First-principles data

1. SbNbC2 (R3m): HSE03 theoretical band gap 0.5 eV